First-principles data

With r²SCAN, we obtain for RbBaPdF6 (Imma) an electron DOS effective mass of 4.6 m_e, an effective DOS Nc (T = 300 K) of 2.5e+20 per cm³, a splitting between the lowest CB and the next like-spin CB of 0.05 eV, a hole effective mass of 2.1 m_e, a mh* (DOS) of 8.1 m_e and a Nv at 300 K of 5.8e+20 per cm³.
Calculations on LiBe2AlTe4 (I-42m) with r²SCAN+rVV10 yield an electron DOS effective mass of 1.1 m_e, an effective DOS Nc (T = 300 K) of 2.7e+19 per cm³, an energy separation to the next conduction band of 0.00 eV, a hole effective mass of 0.56 m_e, a mh* (DOS) of 1.4 m_e and a Nv at 300 K of 4.2e+19 per cm³.
With r²SCAN+U, we obtain for double perovskite Ca2FeOsO6 (P21/c) an electron DOS effective mass of 1.9 m_e, an effective DOS Nc (T = 300 K) of 6.5e+19 per cm³, a splitting between the lowest CB and the next like-spin CB of 0.02 eV, an absolute energy difference between the majority- and minority-spin conduction band edges of 0.33 eV, a hole effective mass of 3.0 m_e and a mh* (DOS) of 5.4 m_e.
With r²SCAN, we obtain for ZnAu2F8 (P21/c) an electron DOS effective mass of 3.3 m_e, an effective DOS Nc (T = 300 K) of 1.5e+20 per cm³, an energy separation to the next conduction band of 0.00 eV, a hole effective mass of 5.0 m_e, a mh* (DOS) of 11 m_e and a Nv at 300 K of 8.7e+20 per cm³.
With r²SCAN+rVV10, we obtain for Rb2LiYSb2 (Ibam) an electron DOS effective mass of 2.5 m_e, an effective DOS Nc (T = 300 K) of 1e+20 per cm³, an energy separation to the next conduction band of 0.24 eV, a hole effective mass of 0.81 m_e, a mh* (DOS) of 1.5 m_e and a Nv at 300 K of 4.4e+19 per cm³.
Calculations on AlCr2VS6 (R3) with r²SCAN yield an electron DOS effective mass of 3.2 m_e, an effective DOS Nc (T = 300 K) of 1.4e+20 per cm³, a splitting between the lowest CB and the next like-spin CB of 0.40 eV, an absolute energy difference between the majority- and minority-spin conduction band edges of 0.62 eV, a hole effective mass of 2.5 m_e and a mh* (DOS) of 6.0 m_e.
Calculations on CePO4 (P6222) with r²SCAN+U yield an electron DOS effective mass of 15 m_e, an effective DOS Nc (T = 300 K) of 1.5e+21 per cm³, a splitting between the lowest CB and the next like-spin CB of 0.01 eV, an absolute energy difference between the majority- and minority-spin conduction band edges of 0.06 eV, a mh* (DOS) of 26 m_e and a Nv at 300 K of 3.3e+21 per cm³.
Calculations on Na5Fe2(CO3)2(PO4)2 (Pm) with r²SCAN+U yield an electron DOS effective mass of 25 m_e, an effective DOS Nc (T = 300 K) of 3.1e+21 per cm³, a splitting between the lowest CB and the next like-spin CB of 0.05 eV, a hole effective mass of 16 m_e, a mh* (DOS) of 11 m_e and a Nv at 300 K of 8.5e+20 per cm³.